Calculated properties

crystal & system & functional & remark & result \\
\hline
β-Si$_{3}$N$_{4}$(0001) (surface groups per nm²: 6.0 Si-H, 6.0 NH) & reaction Si-H* + aniline → Si-NHPh* + H2, 1.50 nm² supercell & r2SCAN+rVV10 & - & length of the new N-Si bond in the product 1.74 Å \\
F-loss channel forming Ru(CO)$_{2}$⁻ in DEA to gaseous RuF(CO)$_{2}$ & - & ωB97M-V//ωB97X-D3(BJ) & not checked against measurements & thermochemical threshold energy at 0 K 3.68 eV \\